Computed values

Task: estimate the r2SCAN + T-matrix and Boltzmann transport result for the point defect Mn_{Ga} in β-Ga2O3 (octahedral Ga site, charge +1, 3 unpaired electrons, no free-carrier scattering, 1e20 defects/cm³) (remark: this method missed its lab check on dopants that give free carriers; the defect's scattering is probably a little low; leaves out scattering by the defect's spin or reorientation; the longest shear waves are probably too slow).
Answer: mode-averaged phonon-defect scattering rate at 1 THz with only the interatomic force constants (IFCs) perturbed 0.062 ns⁻¹